Calculated properties

Within r2SCAN + dilute-defect thermodynamics, rhodium silicide [Pnma, #62] (off-stoichiometric, +0.2 at.% Si) (remark: this method missed its lab check on diffusion in compounds; a lower path may exist) is found to have an effective activation energy at 300 °C of diffusion by the Rh vacancy, formation plus migration (along b) of 3.49 eV, an effective activation energy at 300 °C of diffusion by the Rh antisite-vacancy pair, formation plus migration (along b) of 10.15 eV, an effective activation energy at 300 °C of diffusion by the Si antisite-vacancy pair, formation plus migration (along b) of 2.81 eV and an effective activation energy at 300 °C of diffusion by the divacancy, formation plus migration (along b) of 4.96 eV.

Rh$_{2}$Si [Pnma, #62] (off-stoichiometric, +0.2 at.% Rh) was studied in RPBE + dilute-defect thermodynamics (remark: the same calculation in r2SCAN missed its lab check on diffusion in compounds), where its effective activation energy at 300 °C of diffusion by the Rh vacancy, formation plus migration (along a) equals 3.18 eV, its effective activation energy at 300 °C of diffusion by the Si vacancy, formation plus migration (along a) equals 2.90 eV, its effective activation energy at 300 °C of diffusion by the Si antisite-vacancy pair, formation plus migration (along a) equals 6.59 eV, its effective activation energy at 300 °C of diffusion by the Rh interstitial, formation plus migration (along a) equals 3.89 eV and its effective activation energy at 300 °C of diffusion by the Si interstitial, formation plus migration (along a) equals 5.22 eV.